Simulation summary

copper iodide (CuI) (F-43m), tensile loading in the [100] direction, uniaxial stress state | r²SCAN (remark: past the first instability in r2SCAN) | interatomic distance of the most elongated Cu-I neighbor pair at 30% strain in tension 2.760 Å | interatomic distance of the most elongated Cu-I neighbor pair at 32.5% strain in tension 2.781 Å | interatomic distance of the most elongated Cu-I neighbor pair at 35% strain in tension 2.804 Å | interatomic distance of the most elongated Cu-I neighbor pair at 37.5% strain in tension 2.827 Å | interatomic distance of the most elongated Cu-I neighbor pair at 40% strain in tension 2.851 Å | interatomic distance of the most elongated Cu-I neighbor pair at 42.5% strain in tension 2.876 Å